{"compound": "Mg1 O3 Zn2", "space_group": "Cm, No. 8", "system": "Cm ordered phase, 39% dissimilar pairs", "method": "DFT-LDA", "ΔHf [eV per atom]": -2.11}
{"compound": "As1 Ga4 P1 Sb2", "space_group": "P1, No. 1", "system": "P1 ordered phase, 58% dissimilar pairs", "method": "r²SCAN", "remark": "doubtful: it includes the strain energy of another functional's geometry", "ΔHf [eV per atom]": -0.31}
{"compound": "Cl1 I1 Ni1", "space_group": "R3m, No. 160", "method": "PET-OMat-S+D3(BJ) (machine-learned potential)", "ΔHf [eV per atom]": -0.60}
{"compound": "Ag1 Al6 Co3 Pt2", "space_group": "P3̄m1, No. 164", "method": "GGA-PBE", "ΔHf [eV per atom]": -0.54}